Calculated properties

O-loss channel forming AsOCl⁻ in DEA to gaseous AsO2Cl / CCSD(T)//ωB97X-D3(BJ) (remark: not checked against measurements) / thermochemical threshold energy at 0 K: 1.25 eV
process e⁻ + HfCl3(OSiH3) → HfCl3⁻ + SiH3O (DEA, gas phase) / CCSD(T)//ωB97X-D3(BJ) (remark: not checked against measurements) / thermochemical threshold energy at 0 K: 4.74 eV
the gas-phase ion-pair formation e⁻ + SiF3(OSiMe3) → SiF3⁻ + OSiMe3⁺ (rearranged) + e⁻ / B2GP-PLYP-D3(BJ)//ωB97X-D3(BJ) (remark: not checked against measurements) / thermochemical threshold energy at 0 K: 9.90 eV
the gas-phase ion-pair formation e⁻ + SbHCl2 → SbHCl⁺ + Cl⁻ + e⁻ / B2GP-PLYP-D3(BJ)//ωB97X-D3(BJ) (remark: not checked against measurements) / thermochemical threshold energy at 0 K: 8.17 eV
the gas-phase ion-pair formation e⁻ + RhCl2(OH) → RhCl(OH)⁺ + Cl⁻ + e⁻ / B2GP-PLYP-D3(BJ)//ωB97X-D3(BJ) (remark: not checked against measurements; a ground state's spin is unsure) / thermochemical threshold energy at 0 K: 8.51 eV
gas-phase dissociative electron attachment e⁻ + InCl3(NHMe2) → InCl2(NHMe2) + Cl⁻ / B2GP-PLYP-D3(BJ)//ωB97X-D3(BJ) (remark: not checked against measurements) / thermochemical threshold energy at 0 K: 0.53 eV
gas-phase dissociative ionization e⁻ + tBuBr → tBu⁺ + Br + 2 e⁻, parent molecule: tert-butyl bromide / PBE0-D3(BJ)//ωB97X-D3(BJ) / thermochemical threshold energy at 0 K: 9.59 eV
gas-phase dissociative electron attachment e⁻ + GaMe2(NSi2H6) → GaMe2⁻ + NSi2H6 / r2SCAN-D4//ωB97X-D3(BJ) (remark: not checked against measurements) / thermochemical threshold energy at 0 K: 3.17 eV
F⁺ ejection from gaseous CF3CF=CHF under electron impact (products: CF3CFCH + F⁺ + 2 e⁻), parent molecule: (Z)-1,2,3,3,3-pentafluoropropene / B2GP-PLYP-D3(BJ)//ωB97X-D3(BJ) (remark: this method's mean absolute error is over its lab check's limit) / thermochemical threshold energy at 0 K: 22.54 eV
gas-phase dissociative ionization e⁻ + Sb(vinyl) → Sb⁺ + C2H3 + 2 e⁻ / r2SCAN-D4//ωB97X-D3(BJ) (remark: not checked against measurements; an atom's spin-orbit lowering may be too small) / thermochemical threshold energy at 0 K: 11.28 eV
Br-loss channel forming Mn(CO)3⁻ in DEA to gaseous MnBr(CO)3 / ωB97M-V//ωB97X-D3(BJ) (remark: not checked against measurements; the double hybrid and the other functionals disagree; a ground state's spin is unsure; spin-contaminated) / thermochemical threshold energy at 0 K: 2.44 eV
the gas-phase dissociative electron attachment e⁻ + HNsBu2 → CH3CH2CHNHCH(CH3)CH2CH3⁻ + CH3, parent molecule: di-sec-butylamine / ωB97M-V//ωB97X-D3(BJ) (remark: not checked against measurements) / thermochemical threshold energy at 0 K: 3.67 eV
the gas-phase ion-pair formation e⁻ + Ru(EtCp) → Ru⁺ + EtCp⁻ + e⁻ / r2SCAN-D4//ωB97X-D3(BJ) (remark: not checked against measurements; an atom's spin-orbit lowering may be too small) / thermochemical threshold energy at 0 K: 9.03 eV
gas-phase EI fragmentation ZrCl2Br2 + e⁻ → [ZrCl2Br]⁺ + Br + 2e⁻ / r2SCAN-D4//ωB97X-D3(BJ) (remark: not checked against measurements) / thermochemical threshold energy at 0 K: 12.00 eV
gas-phase EI fragmentation SiF2I2 + e⁻ → [SiF2I]⁺ + I + 2e⁻ / B2GP-PLYP-D3(BJ)//ωB97X-D3(BJ) (remark: not checked against measurements) / thermochemical threshold energy at 0 K: 11.24 eV
the gas-phase dissociative electron attachment e⁻ + HfMe2 → HfMe⁻ + CH3 / r2SCAN-D4//ωB97X-D3(BJ) (remark: not checked against measurements; the spin-orbit correction may lower a closed shell slightly too much) / thermochemical threshold energy at 0 K: 2.72 eV